Simulation summary

Calculations on t-HfO₂:Tm (P42/nmc) with 12.5% Tm on the cation sublattice and 3.12% charge-compensating V_O on the O sublattice (stress-free, one quasi-random Hf28Tm4O62 cell) with DFT-HSE06 (remark: not checked against measurements; the tetragonal cell is distorted, and is tetragonal only on average; nearer to cubic than to tetragonal; 4f levels left out) yield a theoretical band gap (counting any defect levels) of 6.02 eV.
With optB88-vdW//rev-vdW-DF2, we obtain for Al(C₂H₅)F₂ on Al-terminated γ-TiAl(110) (remark: the same calculation in rev-vdW-DF2 missed its lab check on binding energies) a harmonic free energy of adsorption at 10 Pa (200 °C) of -0.63 eV, a harmonic free energy of adsorption at 10 Pa (300 °C) of -0.35 eV and a harmonic free energy of adsorption at 10 Pa (400 °C) of -0.08 eV.
With one-shot HSE06 on r²SCAN+rVV10 orbitals and geometries, we obtain for an unsupported 6-cation-layer (011) slab cleaved from ferroelectric o-HfO₂ (Pca21) (polar axis c, bare) (remark: not checked against measurements) an energy of the crystal that it was cut from relative to the bulk monoclinic (P21/c) phase of 71.9 meV per cation.
With DFT-r2SCAN, we obtain for a Ga atom (neighbours O at 1.80, 1.83 and 1.87 Å; nearest metal Zn at 3.13 Å; 1.9 Å from the defect) with the most spin in its sphere at an O vacancy (charge +1; the missing O was bonded to 3 In and 1 Ga; nearest metals Ga at 1.9 Å, In at 2.3 Å, In at 2.5 Å, In at 2.8 Å and In at 3.5 Å) in amorphous multicomponent oxide with In, Ga and Zn cations in a mole ratio of 10:1:1 (remark: a learned potential made the glass; this form is never the stable one in HSE06) a net s spin on the atom (in its PAW sphere) of 0.068 electrons, a net p spin on the atom (in its PAW sphere) of 0.091 electrons and a net d spin on the atom (in its PAW sphere) of 0.007 electrons.
With RPBE//rev-vdW-DF2, we obtain for CCH₂CH₂CCCH₂CHC(a) → CCH₂CH₂C(a) + CCH₂CHC(a) on the iridium (211) surface an activation barrier from the adsorbed reactant of 1.69 eV.
Calculations on an O atom (bonded to 3 In and 1 Ga; 2.92 Å from the defect) at an O vacancy holding one H (charge +1; as H on metal; the missing O was bonded to 2 In, 1 Ga and 1 Zn; nearest metals Ga at 1.8 Å, In at 2.2 Å, In at 2.3 Å, Zn at 2.4 Å and In at 3.6 Å) in amorphous InGaZnO4 (cooled at 270 K/ps) with DFT-r2SCAN (remark: such values missed their lab check; a learned potential made the glass) yield a quadrupole coupling C_Q of ¹⁷O of 1.94 MHz and a field-gradient asymmetry η of 0.80.
Calculations on an O atom (bonded to 2 In and 2 Ga at 2.00 to 2.20 Å) in a-InGaO (In:Ga = 1:2) (defect-free, quenched sample 1) with HSE06 on r²SCAN geometries (remark: such values missed their lab check; a learned potential made the glass) yield a quadrupole coupling C_Q of ¹⁷O of -1.96 MHz.
With optB88-vdW//rev-vdW-DF2, we obtain for formation of adsorbed HCl from NiCl* and H*, leaving Ni*, on Al/Ni-terminated NiAl(110) (remark: the same calculation in rev-vdW-DF2 missed its lab check; only an estimate, as no saddle converged; the top lies below the separated reactants or products) an activation barrier from the separately adsorbed reactants of 1.46 eV.
With HSE06 ΔSCF on r²SCAN+rVV10 geometries, we obtain for a C atom (in C4H8O; bonded to 2 H and 2 C; one of 2 alike) of reacted butanal (turned into C4H9O2 (with OH from the slab, on Si)) on SiO₂(101) (α-cristobalite, single SiOH: 4.9 nm⁻²) (coverage 0.61 per nm²) (remark: its lab check passed, but had no case like this; other products may be lower) a core-level C 1s binding energy (from the vacuum level of the adsorbate-free surface, calibrated to one measured line) of 290.16 eV.
With DFT-r2SCAN, we obtain for a Ga atom (bonded to 5 O; 2.29 Å from the defect) at interstitial H (charge +1; as a hydroxyl; nearest metals Ga at 2.3 Å, Zn at 2.4 Å, Ga at 2.5 Å, Ga at 2.9 Å and In at 3.3 Å) in amorphous multicomponent oxide with In, Ga and Zn cations in a mole ratio of 2:1:2 (remark: not checked against measurements; a learned potential made the glass; includes a lasting rearrangement of the glass; without the cell's charged background, about 0.2 eV higher per unit of positive charge; with the core hole its sign may differ) an initial-state Ga 1s binding-energy shift (relative to its element's mean in the defect-free film) of 0.20 eV and an initial-state Ga 1s binding-energy shift (relative to the same atom without the defect) of -0.01 eV.
Calculations on one Ag atom on free-standing graphene with a single C vacancy with RPBE on r²SCAN+rVV10 geometries (remark: the same calculation in r2SCAN+rVV10 missed its lab check) yield a binding energy (at its deepest site, against the free atom, positive if bound) of 1.08 eV, an energy relative to the free atom (at the transition state for passing through) of 1.96 eV, an energy relative to an adatom on the pristine sheet (at its deepest site) of -1.33 eV and an energy relative to an adatom on the pristine sheet (at the transition state for passing through) of 1.72 eV.
With DD-PBE0 on HSE06 geometries, we obtain for a carbon interstitial defect (Cᵢ) in monoclinic ZrO₂ (charge +1, spin 1/2, about C1 symmetry, nucleus: O with 4 Zr at 2.10 to 2.26 Å, 2.57 Å from the atom with the most spin) (remark: this charge is never the stable one) an isotropic ¹⁷O hyperfine coupling a of -15.6 MHz, an axial ¹⁷O hyperfine coupling b (A∥ = a + 2b) of -2.76 MHz, a quadrupole coupling eQVzz/h of ¹⁷O of -0.95 MHz and a net spin on the atom (in its Voronoi cell) of 0.019 electrons.
Calculations on a Br atom (in Br3Si; bonded to Si, and to Cu of the surface; one of 2 alike) of reacted SiBr4 (split into Br3Si (on Cu) and Br (on Cu)) on clean Cu(111) surface (coverage 1.14 per nm²) with RPBE ΔSCF on r²SCAN+rVV10 geometries (remark: not checked against measurements; other products may be lower) yield a core-level Br 3d5/2 binding-energy shift (relative to Br bonded to Si in gaseous SiBr4, after adding the adsorbate-free surface's work function) of -2.75 eV.
Calculations on the elementary reaction Ru(acac)3(ads) → Ru(CH₃C(O)CHC(CH₂)O)(acac)2(ads) + H(ads) on the Ru(10-15) surface (acac: acetylacetonate) with harmonic transition-state theory on r²SCAN+rVV10//rev-vdW-DF2 (remark: the same calculation in rev-vdW-DF2 missed its lab check on barriers) yield a log10 of the forward rate constant in s⁻¹ (200 °C) of 9.1, a log10 of the forward rate constant in s⁻¹ (300 °C) of 9.6, a log10 of the forward rate constant in s⁻¹ (400 °C) of 10.1, a log10 of the backward rate constant in s⁻¹ (300 °C, per site at unit coverages) of 0.7 and a log10 of the reaction probability per collision from the gas (300 °C) of 0.0.
With r²SCAN ΔSCF on r²SCAN+rVV10 geometries, we obtain for a surface Ti atom (bonded to 5 O, and to N of the adsorbate; 1.5 Å below the adsorbate-free surface's top heavy atom) beside intact adsorbed SiMe3(NMe2) on hydroxylated anatase TiO₂(001) at a terminal OH coverage of 4.7 nm⁻² (coverage 0.78 per nm²) (remark: its lab check passed, but had no case like this; the real surface's full reconstruction is left out; at best metastable, as a reacted form is lower; less sure for a transition metal in a compound) a core-level Ti 2p3/2 binding-energy shift (relative to the substrate's own line) of -0.18 eV, an initial-state part of the Ti 2p3/2 shift (relative to the substrate's own line) of -0.20 eV and a final-state (screening) part of the Ti 2p3/2 shift (relative to the substrate's own line) of 0.02 eV.
Calculations on F adsorbed on clean Al(100), coverage 6.3 nm⁻² (1.27 nm² cell) with RPBE//r²SCAN+rVV10 (remark: a rebuilt layer, which a real surface needn't reach; r2SCAN+rVV10 missed its lab check on level shifts) yield a work function of 5.11 eV and a change in work function from the unmodified surface of 0.87 eV.